{"compound": "ZnLa2O4", "space_group": "I4/mmm", "method": "vdW-DF2", "mh* (harmonic average over directions) [m_e]": 0.781}
{"compound": "AlGa3As3P", "space_group": "R3m", "method": "DFT-PBEsol", "remark": "without LO-TO splitting", "top zone-centre optical mode [cm-1]": 427}
{"compound": "GaInCuAuTeSe3", "space_group": "P1", "method": "hybrid DFT (HSE06)", "volume [Å³ per atom]": 26.2}
{"compound": "Au2K3CsSb2", "space_group": "Pm", "method": "DFT-PBEsol", "remark": "without LO-TO splitting", "top zone-centre optical mode [cm-1]": 181}